Computed values

| Compound | Symmetry | Functional | Remark | Energy of formation [eV per atom] |
|---|---|---|---|---|
| hexagonal Zr3Cu4Si2 | No. 189 | r²SCAN | - | -0.57 |
| tetragonal AgMn2InTe4 | No. 121 | LDA | doubtful: it includes the strain energy of another functional's geometry | 0.11 |
| orthorhombic Mg2SO | No. 65 | r²SCAN | - | -2.16 |
| orthorhombic TlHBr | No. 71 | PBEsol | - | -0.57 |
| trigonal LaYCu2O4 | No. 164 | r2SCAN+D3(BJ) | - | -2.51 |
| rhombohedral Ag6TeO6 | No. 148 | PBEsol | doubtful: two programs disagree under PBEsol | -0.37 |
| orthorhombic LaYMn2Os2P4 | No. 21 | SCAN | doubtful: it includes the strain energy of another functional's geometry | -0.82 |
| hexagonal Sr2CaI6 | No. 189 | r²SCAN | - | -2.00 |
| Y3Ir2Pd | P4/mmm | MACE-MPA-0 (machine-learned potential) | - | -0.84 |
| ScBiOS2 | Ima2 | r²SCAN | - | -1.66 |
| tetragonal ZrTi2PtO | No. 140 | r²SCAN | - | -1.67 |
| HfPtGe | P-62m | HSE06 | doubtful: it includes the strain energy of another functional's geometry | -1.02 |